Calculated properties

Within r²SCAN, CaRh5P2 [Immm] is found to have an unscreened intraband plasma energy of 3.73 eV, a minimum unscreened ħω_p over polarizations of 3.04 eV, a lowest plasmon excitation energy of 19.85 eV, a negative of the ratio of the real to the imaginary part of the permittivity at 633 nm of 0.22, a total solar absorptance of an opaque surface of 40 % and a T$_{vis}$ of a 10 nm film of 24 %.
Mg$_3$NiRh$_2$Zn$_3$ [P-62m, #189] was studied in r²SCAN, where its unscreened intraband plasma energy equals 5.31 eV, its minimum unscreened ħω_p over polarizations equals 4.30 eV, its lowest plasmon excitation energy equals 13.44 eV, its negative of the ratio of the real to the imaginary part of the permittivity at 633 nm equals 0.52, its total solar absorptance of an opaque surface equals 34 % and its T$_{vis}$ of a 10 nm film equals 29 %.
Pt2AuZn6 [Immm] was studied in r²SCAN, where its unscreened intraband plasma energy equals 7.42 eV, its minimum unscreened ħω_p over polarizations equals 6.13 eV, its lowest plasmon excitation energy equals 10.80 eV, its negative of the ratio of the real to the imaginary part of the permittivity at 633 nm equals 1.0, its total solar absorptance of an opaque surface equals 24 % and its T$_{vis}$ of a 10 nm film equals 28 %.
Within r²SCAN+rVV10, BaCu$_2$Sr [P6$_3$mc, #186] is found to have an unscreened intraband plasma energy of 2.88 eV, a lowest plasmon excitation energy of 7.07 eV, a negative of the ratio of the real to the imaginary part of the permittivity at 633 nm of 1.4, a total solar absorptance of an opaque surface of 37 %, a T$_{vis}$ of a 10 nm film of 52 % and a spectral width of the indefinite-permittivity range of 0.00 eV.